DFT results

Task: estimate the r²SCAN on r²SCAN+rVV10 geometries result for a surface Ni atom (bonded to 4 Si, and to C of the adsorbate; 0.3 Å above the adsorbate-free surface's top heavy atom) beside reacted Ni(CO)4 (split into C3NiO3 (on Ni and Si) and CO (on Ni)) on clean NiSi(010) slab (Miller indices referred to the Pnma cell with b shortest) (surface coverage 0.89 nm⁻²) (remark: the thin slab distorts; the surface is metastable, as it has a lower form; other products may be lower).
Answer: Q_Bader of Ni (ground state) -0.25 e and Bader charge on core-ionised Ni, counting the hole's positive charge 0.05 e

Q: What does r²SCAN on r²SCAN+rVV10 geometries give for a surface Ni atom (bonded to 6 Al and 4 Ni, and to O of the adsorbate; 0.2 Å below the adsorbate-free surface's top heavy atom) beside reacted Cr(CO)6 (split into C5CrO5 (on Al and Ni) and CO (on Ni)) on clean NiAl(110) (surface coverage 1.08 nm⁻²) (remark: other products may be lower)?
A: The Q_Bader of Ni (ground state) is -1.29 e and the Bader charge on core-ionised Ni, counting the hole's positive charge is -0.61 e.